Formula  Case  Functional  Remark  TS energy vs. isolated neutral passivated site + H2(g) [eV]
O dangling bond with three Hf back bonds close to the interface of amorphous HfO2 on monolayer WS2  1.8 Å into the amorphous HfO2 from interface 1, total charge 0, reaction: O-H + H′2 → O-H′ + HH′  HISS  one path at one site in one model; an end point may not be fully relaxed; more than one step, with one saddle converged; not checked against measurements  1.26
threefold-coordinated N with a dangling bond (bonded to two Si and one Ga) near Si3N4/Al0.25Ga0.75N interfaces on polar Al0.25Ga0.75N faces  1.4 Å into the amorphous Si3N4 from interface 1, the metal face, (0001), of Al0.25Ga0.75N against Si3N4, total charge 0, reaction: N-H + H′2 → N-H′ + HH′  r2SCAN+rVV10  one path at one site in one model; more than one step, with one saddle converged; not checked against measurements  1.98